Calculated properties

transition-state theory on r2SCAN+rVV10 gives W(CO)6 adsorbed on a full inhibitor layer of aniline (bound by aniline + OH* → C6H6N* + H2O; 4.5 per nm²), less one molecule per cell, on amorphous Al2O3 with 7.2 OH per nm² (1.11 nm² cell, gas at 10 Pa) (remark: not checked against measurements; one patch of a glass that a learned potential made; the slab has a lower form; with estimated vibrations) a log10(equilibrium coverage) of the molecularly adsorbed species at 250 °C, as a fraction of sites and with reactions neglected of -8.9.

transition-state theory on rev-vdW-DF2//r2SCAN+rVV10 predicts that the reaction SiH3CH3(g) → SiH2CH3* + H* (dissociative adsorption) at the two atoms of one dimer (bare Ge and bare Ge) on bare germanium (001) wafer surface, 2×1 reconstructed (2.56 nm² cell) (remark: r2SCAN+rVV10 missed its lab check on barriers) has a log rate (base 10, s⁻¹ per free site) with the gas at 1 Torr as the initial state, at 300 °C of -1.0, a log rate (base 10, s⁻¹ per free site) with the gas at 1 Torr as the initial state, at 400 °C of -0.6, a log rate (base 10, s⁻¹ per free site) with the gas at 1 Torr as the initial state, at 500 °C of -0.2, a log₁₀ of the first-order rate constant for reaction from the adsorbed state, in s⁻¹, at 300 °C of 6.5, a log₁₀ of the first-order rate constant for reaction from the adsorbed state, in s⁻¹, at 400 °C of 7.3 and a log₁₀ of the first-order rate constant for reaction from the adsorbed state, in s⁻¹, at 500 °C of 8.0.

DFT-r2SCAN predicts that LN (R3c) (LiNbO3-type structure, in tension along [10-10], other stresses relaxed) has a ρv² of the slowest elastic wave at 8.8% elongation of 6.7 GPa.

DFT-r2SCAN predicts that Sr-doped antipolar orthorhombic Pbca ZrO2 with 3.12% Sr on the cation sites and 1.56% charge-compensating O vacancies on the O sites (clamped to the polar phase's (111) plane at 0% biaxial strain, in its own lowest orientation, one quasi-random Zr31SrO63 cell) (remark: not checked against measurements) has a theoretical energy band gap (counting any defect levels) of 4.3 eV.

harmonic transition-state theory on optB88-vdW//rev-vdW-DF2 predicts that Al(C2H5)3(ads) → Al(C2H5)2(ads) + C2H5(ads) on Al3Sc(111) (Al/Sc termination, Al precoverage 16.4 nm⁻²) (1.16 nm² cell) (remark: the same calculation in rev-vdW-DF2 missed its lab check on clean surfaces' barriers; may be too fast, as any rise to the separated fragments isn't counted) has a log10 of the probability of reaction per surface impingement from the gas at 300 °C of 0.0.

RPBE//r2SCAN+rVV10 predicts that the etch step (*N)2(*NH)Si(OH) + HCOOH(g) → (*N)(*NH)Si(OCHO)(OH) + *NH (HCOOH breaking the Si-N back bond (to *N)) on NH2/NH-terminated β-Si3N4(0001) (6.0 NH2/nm², 6.0 NH/nm²) (1.50 nm² cell) (remark: not checked against measurements) has a ΔE_ads prior to reaction (< 0 when bound) of -0.13 eV, a product energy relative to the separated reactants of 2.13 eV and a reaction energy from separated reactants to product at the most favorable site found of 0.92 eV.

r2SCAN on r2SCAN+rVV10 geometries predicts that a surface Mo atom (bonded to H, O and 10 Mo, and to C of the adsorbate; 1.2 Å below the adsorbate-free surface's top heavy atom) beside reacted InMe3 (split into CH3In (on Mo) and 2 × CH3 (on Mo)) on Mo(110), with half a layer of O in threefold hollows (2×1) (coverage 0.89 per nm²) (remark: other products may be lower) has a ground-state q_Bader(Mo) of 0.45 e and a Mo Bader charge (core-hole state, incl. hole charge) of 0.00 e.

HSE06 on r2SCAN geometries predicts that an In atom (bonded to 5 O; 3.88 Å from the defect) at an O vacancy holding one H (charge +1; as H on metal; the missing O was bonded to 3 In; nearest metals In at 2.2 Å, In at 2.2 Å, In at 2.3 Å, In at 3.8 Å and In at 3.8 Å) in amorphous In2O3 (a-In2O3) (remark: such values missed their lab check, which had only other elements; a learned potential made the glass; the sign means little, as η is near 1) has a quadrupole coupling constant C_Q of ¹¹⁵In of 95 MHz.

collision-limit rate theory on PBE0-D3(BJ)//ωB97X-D3(BJ) gives GaF3 + N2H4 → Ga(NH2NH)F2 + HF (gas-phase protonolysis) (remark: the same calculation in ωB97M-V missed its lab check on rates; no saddle was found, and the real rate may be far lower; the pair may be trapped as a complex) a log10 of an upper limit on the rate constant (cm³ molecule⁻¹ s⁻¹) at 100 °C in the high-pressure limit of -13.2, a log10 of an upper limit on the rate constant (cm³ molecule⁻¹ s⁻¹) at 200 °C in the high-pressure limit of -12.4, a log10 of an upper limit on the rate constant (cm³ molecule⁻¹ s⁻¹) at 300 °C in the high-pressure limit of -11.8 and a log10 of an upper limit on the rate constant (cm³ molecule⁻¹ s⁻¹) at 400 °C in the high-pressure limit of -11.4.

DFT-HSE06 gives a Ge atom occupying a N lattice site (GeN) in aluminum nitride (charge 0, spin 1/2, about C1 symmetry, nucleus: Al with 3 N at 1.87 to 1.89 Å and 1 Ge at 2.24 Å, 2.24 Å from the atom with the most spin) (remark: the isotropic part lacks core polarization) a principal ²⁷Al hyperfine coupling of smallest magnitude of -5.55 MHz, an intermediate-magnitude principal value of the ²⁷Al hyperfine tensor of -11.2 MHz and a largest-magnitude principal component of A(²⁷Al) of -11.9 MHz.

r2SCAN+rVV10 predicts that a free-standing (0001) film of 5 cation layers cut from layered hexagonal (P63/mmc) GaN (indexed on a 3.3 × 3.3 × 4.7 Å cell, bare) (remark: not checked against measurements) has a surface energy per unit area (mean of both faces) of 0.6 J/m2, a total energy minus that of bulk wurtzite (B4, P63mc) of 643.1 meV per cation, an energy of the crystal that it was cut from relative to the bulk wurtzite (P63mc) phase of 491.3 meV per cation and a size of the vacuum-level shift from one face to the other of 0.02 eV.

r2SCAN+rVV10//rev-vdW-DF2 predicts that C2H4 overlayer on Ir(111) (1.03 nm² cell) (remark: at best metastable in rev-vdW-DF2; a forced packing, past saturation) has a mean adsorption energy per adsorbate at 8.7 per nm² (negative values mean binding) of 0.29 eV.

ωB97X-D3(BJ) gives gaseous CrS (name: chromium monosulfide) a zero point energy (ZPE) of 0.024 eV and a harmonic frequency ωe of 384 cm⁻¹.

HSE06 ΔSCF on r2SCAN+rVV10 geometries predicts that a surface Si atom (bonded to 4 O, and to O of the adsorbate; 1.5 Å below the adsorbate-free surface's top heavy atom) beside intact adsorbed HCOOH on surface of dried amorphous SiO2, with exposed Si atoms under strain and 1.4 free OH per square nanometre (coverage 0.69 per nm²) (remark: its lab check passed, but had no case like this; one small patch, and a learned potential made the glass; the surface is metastable, as it has a lower form; at best metastable, as a reacted form is lower) has a BE(Si 2p3/2) relative to E_vac of the surface prior to adsorption (single-line experimental calibration) of 109.76 eV and a Si 2p3/2 core-level shift with respect to the substrate line of 0.91 eV.

r2SCAN+rVV10 predicts that a neutral Al atom on Si's site in H-covered 4H-SiC(11-20) (1.07 nm² cell) (remark: this method missed its lab check) has a segregation energy from the fifth atomic layer to the top atomic layer (negative if favourable) of 0.39 eV, a segregation energy from the fifth atomic layer to the second atomic layer (negative if favourable) of 0.10 eV, a seg. energy (5th → 3rd atomic plane, negative if the 3rd is preferred) of -0.01 eV, a segregation energy from the fifth atomic layer to the fourth atomic layer (negative if favourable) of 0.00 eV and a segregation energy from the fifth atomic layer to the top atomic layer, with that site's H gone to the gas as ½ H2 (negative if favourable) of -0.62 eV.

BEEF-vdW + harmonic transition-state theory on rescaled rev-vdW-DF2 geometries and vibrations gives diffusion of subsurface O toward the Al(111) surface (2.0 O atoms/nm², from its most stable site up to 2.15 Å deep to that on the surface) a lg(k/s⁻¹) at 200 °C of 2.0, a lg(k/s⁻¹) at 300 °C of 4.0 and a lg(k/s⁻¹) at 400 °C of 5.3.